Within PBEsol on HSE06 geometries, P on Ge's site next to a vacancy of Si in zinc-blende SiGe (F-43m) (an ordered alloy, charge -2, spin 1/2, about Cs symmetry) is found to have a net spin on all the Ge atoms of 0.55 electrons, a net spin on all the P atoms of 0.01 electrons and a net spin on all the Si atoms of 0.44 electrons.

the bcc tantalum Σ17(334)[1-10] symmetrical tilt grain boundary was studied in DFT-PBEsol (remark: the same calculation in r2SCAN missed its lab check; a lower structure may exist; may depend on the cell's size), where its grain boundary energy equals 1.426 J/m².